HSE06 hybrid DFT predicts that K3(CO3)F in R-3c has a calculated lowest direct bandgap of 5.87 eV.

r2SCAN meta-GGA predicts that TiScO3 in R3c has an average volume per atom of 11.0 A^3/atom.

r2SCAN+rVV10 predicts that Rb3KSe2 in P21/m has a magnetic moment of 0.00 μB/atom.

an optimally tuned hybrid (PBE-based) predicts that BiBa2Rb2I3 in R-3m has a short-range HFX fraction αSR (tuned) of 32.4 % and a Wannier spread Ω of the orbital used for tuning of 6.64 Å².

HSE06+D3 gives PtTiSe4 in P2/m an average volume per atom of 20.5 A^3/atom.

DFT (PBE) gives Ba2RbIO6 in P21/m a magnetic moment of 0.00 μB/atom.

r2SCAN meta-GGA gives CoFe5B2 in Amm2 an E_f of -0.21 eV atom⁻¹.

r2SCAN meta-GGA gives InMgHo in P-62m a mass density of 6.76 g/cm³, an energy relative to the most stable decomposition products of -98 meV/atom and a N(EF) of 0.13 per eV per atom.